(10-10) Al3Nb2Ru surface (P63/mmc), 4.5 Å film by optB88-vdW → computed bandgap energy 0.00 eV
(010) GaIrLaY surface (Amm2), 8.3 Å film by r²SCAN+SOC → computed bandgap energy 0.00 eV
Ni2As (Fm-3m), (111) surface, 9.3 Å film by r²SCAN+rVV10 → computed bandgap energy 0.00 eV
MnFeAs (F-43m), (110) surface, 9.6 Å film by DFT (r2SCAN) (remark: doubtful) → computed bandgap energy 0.00 eV
S8Sn3Ti (P2/m), 2D form, 1 layer by DFT (LDA) → computed bandgap energy 0.34 eV
(110) Ir8Pd surface (I4/mmm), 11.5 Å film by DFT (PBEsol) → computed bandgap energy 0.00 eV
Al4PSb3 (Cm) by LC-ωPBE → computed bandgap energy 5.31 eV
LaPdAuSn2 (P4/nmm), (100) surface, 6.9 Å film by DFT (r2SCAN) → computed bandgap energy 0.00 eV